First-principles data

InBAs2(11-20) [#156] (3.8-Å-thick slab) was studied in DFT-PBEsol, where its mean distance to the nearest neighbour equals 2.144 Å, its distance between the film's outermost nuclei equals 2.813 Å and its shortest distance between two atoms equals 1.992 Å.
GaSb(100) [#119] (16.6-Å-thick slab) was studied in DFT-PBE, where its mean distance to the nearest neighbour equals 2.855 Å, its distance between the film's outermost nuclei equals 14.33 Å and its shortest distance between two atoms equals 2.831 Å.